When NaCl-type ScSe is calculated with PBEsol with the coupling to phonons, the Sommerfeld coefficient γ is 5.42 mJ/(mol K²). When In3S4 (space group Fd-3m, No. 227) is calculated with PBEsol with the coupling to phonons, the Sommerfeld coefficient γ is 12.28 mJ/(mol K²).